DFT results

Calculations on the nearest metal to an H on metal at an O vacancy holding one H (charge +1) in amorphous InGaZnO4 of low density (4.75 g/cm³) with DFT-r2SCAN (remark: such values missed their lab check; a learned potential made the glass; some sites include a lasting rearrangement of the glass) yield a mean absolute ⁷¹Ga quadrupolar coupling constant C_Q over 12 sites where that atom is Ga of 16.6 MHz, a smallest absolute ⁷¹Ga NQCC (C_Q) across 12 sites where that atom is Ga of 8.2 MHz, a highest gallium-71 quadrupolar coupling magnitude C_Q across 12 sites where the atom is gallium of 22.1 MHz and a 1σ site-to-site scatter of the unsigned ⁷¹Ga quadrupole coupling C_Q (e²qQ/h) for 12 sites where the atom in question is Ga of 4.2 MHz.